Calculated properties

crystal; system; theory; remark; E(adsorbed products) − E(separated reactants) [eV]
amorphous HfO2 surface bearing 6.7 OH groups per nm²; "reaction [C5H9O2]* + HfCp(NMe2)3 → NMe2* + [C5H9O2]Hf(C5H5)(NMe2)2* (HfCp(NMe2)3 = (cyclopentadienyl)tris(dimethylamido)hafnium) at a full inhibitor layer of pivalic acid (bound by tBuCOOH + OH* → C5H9O2* + H2O; 3.3 per nm²), less one molecule per cell,, A = 1.19 nm² per cell"; ωB97M-V//r²SCAN+rVV10; "not checked against measurements; a product has no bond to the surface, and might desorb; one patch of a glass that a learned potential made"; -1.00